Computed values

Nb₃Rh (space group Fm3̄m, #225) / MACE-MPA-0 (machine-learned potential) (remark: without LO-TO splitting) / highest optical phonon frequency at Γ: 211 cm⁻¹
Ca₃Ti₂O₇ (space group I4/mmm, #139) / DFT-HSE06 / enthalpy of formation: -3.20 eV atom⁻¹; vs measured: Ca3Ti2O7 (Cmc21): formation enthalpy -3950.5 kJ/mol, or -3.412 eV/atom (298 K)
LaCuGa₂Al (space group I4̄m2, #119) / BEEF-vdW / enthalpy of formation: -0.51 eV atom⁻¹
MgAgCl₃ (space group R3̄, #148) / DFT-PBEsol / static dielectric constant κ: 9.0